{"compound": "diamond cubic Si", "space_group": "Fd-3m", "system": "Te on Si's site, charge +1, spin 1/2, about Td symmetry, nucleus: Te with 4 Si at 2.64 to 2.65 Å, part of the defect, 2.64 Å from the atom with the most spin", "method": "DD-PBE0 on HSE06 geometries", "remark": "probably depends on the cell's size; sensitive to the k-mesh", "local spin population from Voronoi analysis [electrons]": 0.020}
{"compound": "3C-SiC", "space_group": "F-43m", "system": "interstitial C, 3C polytype, charge 0, spin 1, about D2d symmetry, nucleus: Si with 4 C at 1.88 to 1.90 Å, 3.46 Å from the atom with the most spin, mean of 8 alike", "method": "PBEsol on HSE06 geometries", "remark": "not a gapped ground state in this method", "local spin population from Voronoi analysis [electrons]": 0.004}